First-principles data

fcc Co (100)/TiO2 (112) (I4_1/amd) | r2SCAN+rVV10 (remark: this method failed a lab check: work of separation) | work of separation per unit area: 1.23 J m⁻²
cubic SrZrO3 (110)/monoclinic MgWO4 (110) | r2SCAN+rVV10 | work of separation per unit area: 1.36 J m⁻² | minimum interfacial distance: 1.89 Å | dipole-induced potential shift at the interface: -0.347 eV
tetragonal Hf3Si2 (100)/fcc Ni (100) | r2SCAN+rVV10 | work of separation per unit area: 4.72 J m⁻² | minimum interfacial distance: 2.25 Å | Φ(Hf3Si2) − Φ(Ni): -0.834 eV
rhombohedral RbLaO2 (10-14)/orthorhombic CaCl2 (110) | r2SCAN+rVV10 | work of separation per unit area: 0.375 J m⁻² | minimum interfacial distance: 2.08 Å | dipole-induced potential shift at the interface: -1.24 eV
rhombohedral NaInSe2 (01-12)/cubic Ge (111), fit 3 | r2SCAN+rVV10 | work of separation per unit area: 1.07 J m⁻² | minimum interfacial distance: 2.45 Å | dipole-induced potential shift at the interface: -0.423 eV
cubic CoAl (110)/cubic BaO (100) | r2SCAN+rVV10 (remark: this method failed a lab check: work of separation) | work of separation per unit area: 0.586 J m⁻²
tetragonal Nb5Te4 (110)/orthorhombic GeSe (100) | r2SCAN+rVV10 (remark: this method failed a lab check: work of separation) | work of separation per unit area: 0.404 J m⁻²
I-42d ZnSnP2(110) on P-43m Cu3NbSe4(110) | r2SCAN+rVV10 | work of separation per unit area: 0.869 J m⁻² | minimum interfacial distance: 2.19 Å | dipole-induced potential shift at the interface: 0.268 eV
orthorhombic LiC (101)/tetragonal SnO2 (100) | r2SCAN+rVV10 | work of separation per unit area: 0.942 J m⁻² | minimum interfacial distance: 1.81 Å | dipole-induced potential shift at the interface: -2.42 eV
tetragonal MnAl (001)/fcc Cu (100) | r2SCAN+rVV10 | work of separation per unit area: 3.25 J m⁻² | minimum interfacial distance: 2.39 Å | Φ(MnAl) − Φ(Cu): -0.195 eV
F-43m InSb(100) on Pnma Ca2Ge(100), fit 2 | r2SCAN+rVV10 | work of separation per unit area: 1.67 J m⁻² | minimum interfacial distance: 2.67 Å | dipole-induced potential shift at the interface: 1.85 eV
R-3m Bi2Te2Se(0001) on P-3m1 AgScSe2(10-10) | r2SCAN+rVV10 | work of separation per unit area: 0.302 J m⁻² | minimum interfacial distance: 2.98 Å | dipole-induced potential shift at the interface: -0.653 eV
I4/mcm Ba3TiS5(001) on Pm-3m BaSnO3(100) | r2SCAN+rVV10 | work of separation per unit area: 1.15 J m⁻² | minimum interfacial distance: 2.35 Å | dipole-induced potential shift at the interface: 0.808 eV
rock salt-structured CaO (001) covered by Mo (110) | r2SCAN+rVV10 (remark: this method failed a lab check: a work of adhesion's change between two substrates) | interface separation energy: 1.03 J m⁻² | work of adhesion (limited to the metal's work of cohesion): 1.03 J m⁻² | Young's contact angle: 134 °
tetragonal Fe2B (211)/cubic HoTl (100) | r2SCAN+rVV10 | work of separation per unit area: 3.77 J m⁻² | minimum interfacial distance: 2.60 Å | Φ(Fe2B) − Φ(HoTl): 1.27 eV
rhombohedral Ga2O3 (0001)/cubic BaF2 (111) | r2SCAN+rVV10 | work of separation per unit area: 0.825 J m⁻² | minimum interfacial distance: 1.94 Å | dipole-induced potential shift at the interface: 1.04 eV
cubic TlBr (110)/monoclinic ScAl3N4 (010) [wurtzite (11-20)] | r2SCAN+rVV10 | work of separation per unit area: 0.684 J m⁻² | minimum interfacial distance: 2.53 Å | dipole-induced potential shift at the interface: 0.0493 eV
Cd(0001) on C-ended W2C(110) (ζ-Fe2N structure) | r2SCAN+rVV10 | interface separation energy: 1.65 J m⁻² | work of adhesion (limited to the metal's work of cohesion): 0.919 J m⁻² | Young's contact angle: 0 ° | interfacial distance: 2.22 Å
P6322 BaAl2O4(0001) on I4/mcm SrS2(001) | r2SCAN+rVV10 | work of separation per unit area: 0.657 J m⁻² | minimum interfacial distance: 2.36 Å | dipole-induced potential shift at the interface: -0.747 eV
Fm-3m Pt(111) on P63/mmc GaS(0001) | r2SCAN+rVV10 (remark: this method failed a lab check: work of separation) | work of separation per unit area: 0.757 J m⁻²
orthorhombic Zn2SnO4 (010) [spinel (110)]/cubic CsBr (110) | r2SCAN+rVV10 | work of separation per unit area: 0.784 J m⁻² | minimum interfacial distance: 2.82 Å | dipole-induced potential shift at the interface: 1.81 eV
fcc Cu (111)/chalcopyrite CuBS2 (103) | r2SCAN+rVV10 (remark: this method failed a lab check: work of separation) | work of separation per unit area: 1.25 J m⁻²
Fm-3m Ag(111) on Fm-3m PoO2(111) | r2SCAN+rVV10 (remark: this method failed a lab check: work of separation) | work of separation per unit area: 0.765 J m⁻²
I4/mmm In(101) on Pm-3m PrMg(100), fit 2 | r2SCAN+rVV10 | work of separation per unit area: 2.01 J m⁻² | minimum interfacial distance: 3.20 Å | Φ(In) − Φ(PrMg): 1.48 eV